NiCoMn2 (P4/mmm, tetragonal) by PBEsol => density 8.195 g/cm³, mean distance to the nearest neighbour 2.458 Å, lattice constant a 2.856 Å, lattice constant c 5.652 Å, mean distance from the Mn site to its 14 nearest neighbours 2.628 Å
Al4TeSeS2 (P3m1), at 1.5 GPa by rVV10 (remark: doubtful) => mean electron mass 0.59 m_e
ordered In0.4Al0.6P0.6As0.4 (R3m, rhombohedral), (0001)-plane biaxial strain: +2.4%, cell clamped out of plane by PET-OMAD-S (machine-learned potential) => energy relative to the unstrained cell 13.37 meV/atom, mean in-plane stress, positive in tension 3.635 GPa
Zn3SeTe2 (P3m1, trigonal) by PBE => volume 28 Å³/atom